Computed values

Ni migration along the Σ5 (210)[001] symmetric tilt grain boundary in fcc Al was studied in r2SCAN meta-GGA (remark: this method missed its lab check), where its migration barrier of the pair of substitutional Ni and a vacancy on Al sites (along [001]) equals 0.92 eV, its migration barrier of the pair of substitutional Ni and a vacancy on Al sites (along [1-20]) equals 1.05 eV, its migration barrier of the Ni interstitial or interstitialcy (along [001]) equals 1.21 eV and its migration barrier of the Ni interstitial or interstitialcy (along [1-20]) equals 1.32 eV.